Task: estimate the r2SCAN+rVV10 result for a surface O atom (bonded to H and 2 Zn; accepting an H bond from O; 0.1 Å above the adsorbate-free surface's top heavy atom) beside the adsorbed product of the step O-H* + Ta(NMe2)5 → O-Ta(NMe2)4* + HNMe2 on hydroxylated w-ZnO(0001) with a bridging OH coverage of 5.6 nm⁻² (coverage = 0.92/nm2) (remark: the slab has an unscreened polarization field; the product may have lower forms).
Answer: bond length O-H 0.96 Å, shortest bond length O-Zn 2.03 Å, longest bond length O-Zn 2.10 Å and hydrogen-bond length from H to its acceptor (accepted from O) 1.87 Å

Q: What does r2SCAN+rVV10 give for an O atom (in C3H8AlO2; bonded to H and Al) of the adsorbed product of the step O-AlMe(OiPr)* + H2O → O-Al(OH)(OiPr)* + CH4 (earlier: AlMe2(OiPr) monomer binds at O-H and loses Me as CH4) on hydroxylated monoclinic HfO2(-111), with 2.3 terminal OH and 2.3 bridging OH per nm² (coverage 0.76 per nm²) (remark: the product may have lower forms)?
A: The bond length O-H is 0.95 Å, the bond length O-Al is 1.70 Å and the height above the adsorbate-free surface's top heavy atom is 2.2 Å.

Task: estimate the r2SCAN+rVV10 result for a surface O atom (bonded to H and 2 Ta, and to Zr of the adsorbate; donating an H bond to N; 1.7 Å below the adsorbate-free surface's top heavy atom) beside the adsorbed product of the step O-H* + Zr(NMe2)4 → O-Zr(NMe2)3* + HNMe2 on amorphous Ta2O5 with 4.7 OH groups/nm² (coverage = 0.79/nm2) (remark: one small patch, and a learned potential made the glass; the surface is metastable, as it has a lower form; the product may have lower forms).
Answer: bond length O-H 0.97 Å, shortest bond length O-Ta 2.17 Å, longest bond length O-Ta 2.19 Å, bond length O-Zr (to the adsorbate) 2.71 Å and hydrogen-bond length from H to its acceptor (donated to N) 2.39 Å

Task: estimate the r2SCAN+rVV10 result for a surface O atom (bonded to H and Al; accepting an H bond from O; level with the adsorbate-free surface's top heavy atom) beside intact adsorbed AlCl3 on OH-terminated AlN(0001) with H2O replacing OH on one in four of the top Al atoms (coverage = 1.00/nm2) (remark: the slab has an unscreened polarization field; the surface is metastable, as it has a lower form; a bond of the surface opens).
Answer: bond length O-H 0.96 Å, bond length O-Al 1.75 Å and hydrogen-bond length from H to its acceptor (accepted from O) 1.58 Å

Q: What does r2SCAN+rVV10 give for an O atom (in FeHO; bonded to H and Fe; accepting an H bond from O) of the adsorbed product of the step O-Fe(C5H5)* + H2O → O-Fe(OH)* + CpH (earlier: FeCp2 binds at O-H and loses Cp as CpH) on α-cristobalite SiO2(101) with 4.9 single silanols per nm² (coverage 0.61 per nm²) (remark: the product may have lower forms)?
A: The bond length O-H is 0.96 Å, the bond length O-Fe is 1.83 Å, the hydrogen-bond length from H to its acceptor (accepted from O) is 1.61 Å and the height above the adsorbate-free surface's top heavy atom is 1.5 Å.

Q: What does r2SCAN+rVV10 give for an O atom (bonded to H and O) of intact adsorbed H2O2 on bare GaAs(110) (coverage 0.74 per nm²) (remark: at best metastable, as a reacted form is lower)?
A: The bond length O-H is 0.99 Å, the bond length O-O is 1.45 Å and the height above the adsorbate-free surface's top heavy atom is 1.9 Å.